Computed values

* orthorhombic antipolar ZrO₂ (space group No. 61, Pbca) containing aluminum on 6.25% of its cation sites and charge-balancing oxygen vacancies on 1.56% of its O sites, epitaxially strained to the (001) plane of the polar phase at -1% biaxial strain, in its own lowest-energy orientation, single Zr₃₀Al₂O₆₃ SQS: r²SCAN+rVV10 V per cation 33.10 Å³, (σ_xx + σ_yy)/2 with z along the plane normal, tensile positive -2.3 GPa